compound  space group  case  functional  remark  result
dimolybdenum carbide  Pbcn  Ni atom occupying a Mo lattice site (Ni_Mo)  optB86b-vdW on r2SCAN geometries  not checked against measurements  heat of solution of nickel (references: bulk Ni and bulk Mo) 1.13 eV
the reaction AlH* → Al* + H* on Co(0001)  -  -  harmonic transition-state theory on rev-vdW-DF2  this method missed its lab check on barriers; the saddle is mainly another motion than the bond's breaking  log10 of the forward rate coefficient in s⁻¹ at 200 °C 6.0; log10 of the forward rate coefficient in s⁻¹ at 300 °C 7.2; log10 of the forward rate coefficient in s⁻¹ at 400 °C 8.0; log10(k_rev/s⁻¹) at 300 °C, per site at unit coverages 6.6
an isolated pair of neutral Si and Cu atoms  -  lowest electronic state found, classical scattering by the repulsive part of the potential, by centre-of-mass energy  scalar-relativistic Hartree-Fock  not checked against measurements  momentum-transfer cross section at 100 eV 2.85 Å²; momentum-transfer cross section at 300 eV 1.75 Å²; momentum-transfer cross section at 1000 eV 0.878 Å²; momentum-transfer cross section at 3000 eV 0.409 Å²
a C dangling bond (backed by three Si) near the interface of nitrided SiO2 on 4H-SiC(11-20)  -  0.7 Å into the 4H-SiC from interface 2, total charge 0, reaction: C• + H2 → C-H + H  LC-ωPBE + transition-state theory with a kT/h prefactor  one path at one site in one model; the same calculation in HSE06 missed its lab check  log10 of the ZPE-corrected forward rate constant in s⁻¹ at 125 °C 5.2; log10 of the ZPE-corrected forward rate constant in s⁻¹ at 400 °C 8.6; log10 k_−1 (k_−1 in s⁻¹, reverse step, ZPE-corrected) at 125 °C 4.7; log10 k_−1 (k_−1 in s⁻¹, reverse step, ZPE-corrected) at 400 °C 8.3
ZB indium arsenide  -  Zr atom occupying an In lattice site (Zr_In), charge +1, no free-carrier scattering, 1e20 defects/cm³, 300 K, relaxation-time approximation  HSE06 (partly with r2SCAN force constants) + T-matrix and Boltzmann transport  the same calculation in r2SCAN missed its lab check on dopants that give free carriers; the defect's scattering is probably a little low  frequency below which phonons contribute 50% of κ_L 1.0 THz; Λ_ph at 50% cumulative κ_ph 340 nm
zinc blende Si₀.₅Ge₀.₅  -  C interstitial defect (Cᵢ), an ordered alloy, charge +1, spin 1/2, about C2v symmetry, nucleus: Ge with 1 C at 1.88 Å and 2 Si at 2.33 Å, 1.88 Å from the atom with the most spin  r2SCAN on HSE06 geometries  sensitive to the k-mesh; rough, as it's sensitive to the k-mesh; the isotropic part lacks core polarization  isotropic hyperfine coupling A_iso of the ⁷³Ge nucleus 9.24 MHz; ⁷³Ge axial hyperfine parameter b (defined by A∥ = a + 2b) 0.42 MHz
amorphous In-Zn-O with In:Zn = 1:1  -  O atom (bonded to 2 In and 3 Zn; 3.37 Å from the defect) at an O vacancy holding two H (charge +2; as one H on metal and a hydroxyl; the missing O was bonded to 2 In and 1 Zn; nearest metals Zn at 1.9 Å, In at 2.0 Å, In at 2.3 Å, In at 3.2 Å and In at 3.4 Å)  LAK on r2SCAN geometries  such values missed their lab check; a learned potential made the glass  nuclear quadrupole coupling constant C_Q of ¹⁷O 1.16 MHz
wurtzite gallium nitride  P6₃mc  Cu atom occupying a Ga lattice site (Cu_Ga)  HSE  -  shortest Cu–N separation, defect charge -2 2.04 Å; displacement of Cu from the lattice site in charge state -2 0.08 Å
Si(110), with one H on each top Si atom  -  reaction Si-H* + SiH4 → Si-SiH3* + H2, 1.25 nm² cell, gas at 10 Pa  transition-state theory on r2SCAN+rVV10  this method missed its lab check on sticking probabilities; a lower path may exist  Arrhenius activation energy of the surface reaction starting from the adsorbed state at 250 °C 2.50 eV; log10 of the pre-exponential factor for the reaction from the adsorbed state in s⁻¹ at 250 °C 11.8; log10 of the surface reaction rate constant relative to the adsorbed state, k in s⁻¹, T = 250 °C -12.3; decadic logarithm of the reverse reaction rate constant, k in s⁻¹, at 250 °C -14.4; log10 of the probability of reaction per gas-surface collision at 250 °C -25.4
one Zr atom on free-standing monolayer 1H-MoSe2 with two Se vacancies, one in each face and as close as they can be  -  -  RPBE on r2SCAN+rVV10 geometries  not checked against measurements; leaving the opening costs more  penetration barrier through the sheet from the landing site 2.45 eV
amorphous InGaZnO4 (cooled at 3 K/ps)  -  O atom (bonded to 1 In, 2 Ga and 1 Zn; 3.57 Å from the defect) at an O vacancy (charge 0; the missing O was bonded to 1 In, 1 Ga and 2 Zn; nearest metals Zn at 1.4 Å, Zn at 1.7 Å, In at 2.3 Å, Ga at 2.7 Å and Ga at 3.1 Å)  r²SCAN  such values missed their lab check; a learned potential made the glass; includes a lasting rearrangement of the glass  nuclear quadrupole coupling constant C_Q of ¹⁷O 3.58 MHz; quadrupolar asymmetry 0.55
amorphous HfO2 with 6.7 OH per nm²  -  Hf atom (in C8H25HfN4; bonded to 4 N, and to 2 O of the surface) of reacted Hf(NMe2)4 (turned into C8H25HfN4 (with H from the slab, on Hf and O)), coverage 0.84 per nm²  HSE06 ΔSCF on r2SCAN+rVV10 geometries  not checked against measurements; one small patch, and a learned potential made the glass; other products may be lower; less sure for a transition metal in a compound  Hf 4f7/2 core-level binding energy shift relative to hafnium bonded to 4 nitrogen atoms in gas-phase tetrakis(dimethylamido)hafnium 0.41 eV
*AlH₃F → *AlH₃ + *F on the Al/Ir-terminated IrAl(110) facet  -  -  harmonic transition-state theory on RPBE//rev-vdW-DF2  -  log10 of the forward rate coefficient in s⁻¹ at 200 °C -1.1; log10 of the forward rate coefficient in s⁻¹ at 300 °C 1.4; log10 of the forward rate coefficient in s⁻¹ at 400 °C 3.1
amorphous In-Zn-O with In:Zn = 1:3  -  Zn atom (bonded to 3 O at 1.89 to 1.94 Å), defect-free, quenched sample 2  r²SCAN  such values missed their lab check; a learned potential made the glass  ⁶⁷Zn quadrupole coupling constant (C_Q) 45.8 MHz; quadrupolar asymmetry 0.45
initially bare TiN(100), after adsorbing 8.4 Cl per nm²  -  reaction 1/2 Cl2(g) → Cl(surface), 0.71 nm² cell  r2SCAN+rVV10  not checked against measurements  average reaction energy from zero to this coverage -2.33 eV; mean ΔE_rxn from 5.6 nm⁻² up to this coverage -1.79 eV
substitutional Al on the Ga site plus added F near the a-SiO₂/a-InGaZnO₄ heterointerface (interface model 2)  -  6.4 Å into the amorphous InGaZnO4 from interface 1  TASK  one site in one model; shallow levels aren't counted; the passivant doesn't stay bonded at the defect; includes a wider rearrangement of the stack; a charge that is stable in HSE06 wasn't tried in r2SCAN; its depth differs with its charge  stable charge state at the a-InGaZnO₄ VBM 2 e; stable defect charge for the Fermi level at the bottom of the conduction band of amorphous InGaZnO₄ -1 e
amorphous In-Ga-Zn-O (In:Ga:Zn = 2:2:1)  -  Ga atom (bonded to 5 O at 1.88 to 2.02 Å), defect-free, quenched sample 7  r2SCAN with semicore states  such values missed their lab check; a learned potential made the glass  ⁷¹Ga quadrupolar coupling constant C_Q 8.7 MHz
oxidation of the Ge–Si bond in the SiGe cluster model GeH(SiH₃)F-SiH₃ by HO₂⁻ in water  -  3 further explicit waters, etchant at 1 mol/L, multistep oxidation  LC-ωPBE-D3(BJ)/SMD//B3LYP-D4  this method missed its lab check  relative Gibbs energy of the pre-reactive complex (25 °C, separated reactants as zero) 12.4 kJ mol⁻¹; Gibbs energy change from the separated reactants to the first intermediate (adduct) at 25 °C 19.8 kJ mol⁻¹; Gibbs energy of the second intermediate relative to the separated reactants (with the bond whole, 25 °C) 13.7 kJ/mol; Gibbs energy of the third transition state relative to the separated reactants (Ge-O forms, Ge-Si breaks, O-O breaks and H transfer, 25 °C) 56.4 kJ/mol; free energy of the product complex with respect to the isolated reactants at 25 °C -456.5 kJ mol⁻¹
Pca2₁ Hf₀.₅Zr₀.₅O₂ with 6.25% Y on cation sites, compensated by vacancies on 1.56% of O sites  -  (111) film at 0% biaxial strain, one quasi-random Hf15Zr15Y2O63 cell, uniform polarization reversal with oxygen crossing the cation planes, through Pbcm  r²SCAN  not checked against measurements  transition-state energy for polarization switching, relative to the initial polar state 159.2 meV per formula unit; energy difference between the reversed and initial states at fixed dopant positions 3.7 meV per formula unit; P_s = ΔP/2 along the c axis 67.7 μC cm⁻²
the gas-phase dissociation tmeda → (CH3)2NCH2CH2N(CH2)CH3 + H  -  parent molecule: tetramethylethylenediamine  r2SCAN-D4//ωB97X-D3(BJ)  not checked against measurements  bond dissociation energy at 0 K 3.68 eV
gas-phase reaction SiMeCl3 → SiMeCl2 + Cl  -  -  ωB97M-V//PBE0-D3(BJ)  -  BDE_298 475.6 kJ mol⁻¹; ΔG_r at 298 K and 1 bar 431 kJ mol⁻¹; ΔG_r at 500 K and 1 bar 400 kJ mol⁻¹; ΔG_r at 700 K and 1 bar 370 kJ mol⁻¹
Cu  Fm-3m  Mo-F pair (Mo on Cu's site and F on Cu's site), 108-site supercell  r²SCAN  -  Mo–F separation in the most stable configuration found 2.10 Å
N-vacancy center plus extra O in the near-interface region of the Si₃N₄/Si(001) structure  -  0.1 Å into the Si from interface 1  HSE  one site in one model; this method missed its lab check  isotropic 29Si hyperfine splitting constant of the atom bearing the most spin density, in the 0 charge state -237.9 MHz
HfCl4 adsorbed on diamond(100)-(2×1), with one H on each dimer atom  -  coverage 0.99 per nm², intact  RPA@PBEsol//r2SCAN+rVV10  not checked against measurements  adsorption energy (negative if bound) -0.31 eV